(101) RhRuZr$_4$ surface (#123), 15.6 Å film; optB88-vdW; vacuum work function 3.32 eV
Cu7Al3 (C2/m), (110) surface, 3.6 Å film; HSE06 (remark: doubtful: the cells may differ in a second way, such as a distortion that only some of them made, so their differences needn't come from the stated change); vacuum work function 4.34 eV
(001) SnAu$_8$ surface (#139), 4.1 Å film; HSE06; vacuum work function 4.97 eV
L12 Pt3In (Pm-3m), (311) surface, 3.6 Å film; SG4; vacuum work function 4.67 eV
(001) SnCo$_2$Ge surface (#14), 5.4 Å film; r²SCAN (remark: doubtful); vacuum work function 4.51 eV
Pd3AsSe (C2/m), (001) surface, 12.8 Å film; HSEsol; vacuum work function 5.10 eV
(110) PtTa surface (#51), 9.5 Å film; MS0; vacuum work function 4.49 eV
(10$\bar{1}$0) h-RuScSi surface, 11.9 Å film; r²SCAN; vacuum work function 3.97 eV